Calculated properties

Q: What does PET-OMat-S (machine-learned potential) give for Pb3Zn2S2Te3 (space group Cm)?
A: The bulk modulus is 18 GPa.

Q: What does PBEsol+DMFT give for Na substituting for La (Na_{La}) in rhombohedral LaNiO3 (substitution level 1/8)?
A: The largest lasting moment of a d shell in the paramagnet is 0.435 μB and the largest instantaneous moment of a d shell is 1.304 μB.

Q: What does GGA-PBEsol give for Ge substituting for Ga in Y5Cu4Ga (space group P4/mmm) (1 in 4)?
A: The substitution energy is -0.2 eV.

Q: What does r²SCAN give for Br6CsGeSc (space group P312)?
A: The lattice constant a is 7.074 Å, the lattice constant c is 8.176 Å, the density is 3.420 g/cm³, the mean distance to the nearest neighbour is 2.786 Å and the shortest distance between two atoms is 2.663 Å.

Q: What does HSEsol give for Br2CaClNa (space group Cmcm)?
A: The calculated smallest direct gap is 5.327 eV.

Task: estimate the HSE result for Ag substituting for Cu (Ag_{Cu}) (site 2 of 4) in zeta-Cu10Sn3 (space group P63/m) (substitution level 1/20).
Answer: density of states within about 0.4 eV of the Fermi level 0.178 states/eV per atom

Task: estimate the optB88-vdW result for the (11-20) surface of AuCsF6 (space group R-3) (11.9 Å thick film).
Answer: ionization energy 8.9 eV

Task: estimate the r2SCAN+rVV10 result for CaGaNi2 (space group P63/mmc).
Answer: formation energy -0.4 eV per atom

Task: estimate the r²SCAN result for neutral antisite Se on the Te sublattice (Se_{Te}) in a sheet of BiCuSeTe (32-site supercell).
Answer: electron affinity 4.7 eV

Q: What does HISS give for the (010) surface of ordered PbS0.6Te0.4 (space group R-3m) (6.5 Å thick film) (remark: doubtful: it includes the strain energy of another functional's geometry)?
A: The surface energy is 0.5 J/m².

Task: estimate the GGA-PBEsol result for the (010) surface of BrHOSr (space group C2/m) (10.6 Å thick film).
Answer: surface energy 0.4 J/m²

Task: estimate the rMS-RPBEl result for a thin film exposing the (001) face of CoGa2Ti (slab thickness of about 9 Å, indexed in the ordered cell, Ga atoms nearest the surface replaced with Al).
Answer: calculated band gap 0.0 eV

Q: What does r²SCAN give for Bi substituting for Sb in In3AlP3Sb (space group Pm) (1 in 4)?
A: The substitution energy is 0.6 eV.

Task: estimate the HSE result for the (100) surface of Ni5Pt2 (space group C2/m) (7.9 Å thick film).
Answer: magnetic moment 0.8 μB per atom

Task: estimate the optB86b-vdW result for Bi substituting for Pd in kotulskite (PdTe) (space group P63/mmc) (4.17% Bi) (remark: doubtful).
Answer: density of states within about 0.4 eV of the Fermi level 0.498 states/eV per atom

Q: What does r2SCAN-L give for HSSc (space group P-6m2)?
A: The calculated widest gap near the Fermi level is 1.182 eV and the calculated gap between filled and empty levels is 1.182 eV.